Calculated properties

| Crystal | Symmetry | System | Theory | Volume [Å³ per atom] |
|---|---|---|---|---|
| monoclinic HfWO5 | No. 6 | +4.5% biaxial strain in the (100) plane | MACE-MPA-0 (machine-learned potential) | 15 |